Task: estimate the r2SCAN result for AgYO2 (P6_3/mmc, No. 194) (under 4 GPa).
Answer: static k value 10

Task: estimate the r2SCAN+D3(BJ) result for LaCuS2 (P3m1) (at 3 GPa).
Answer: static k value 14

Task: estimate the PBEsol result for SrSc2HfO6 (P-3m1).
Answer: static k value 19

Q: What does PBEsol give for HfK2TeO6 (Fm-3m, No. 225) (ε_[001] = -2.4%, uniaxial)?
A: The static k value is 17.